Computed values

Task: estimate the r²SCAN ΔSCF on r²SCAN+rVV10 geometries result for a Cl atom (in Cl2In; bonded to In) of reacted InCl3 (split into Cl2In (on Co and Si) and Cl (on Co and Si)) on bare CoSi2(111), ending in a Si-Co-Si trilayer (coverage 0.91 per nm²) (remark: not checked against measurements; other products may be lower).
Answer: Cl 2p3/2 BE shift, initial-state part (adsorbate-free surface WF added, reference: Cl bonded to In in gas-phase InCl3) -0.28 eV

Q: What does RPBE on r²SCAN geometries give for Sn_Si in pentatitanium trisilicide [No. 193] (element-rich limits at μ_i = μ_i(pure element) or where a vacancy formation energy reaches zero, other compounds neglected) (remark: not checked against measurements)?
A: The E_sol(Sn), Ti-rich, μ_Sn = E_bulk(Sn) is -0.50 eV and the E_sol(Sn), Si-rich, μ_Sn = E_bulk(Sn) is 1.50 eV.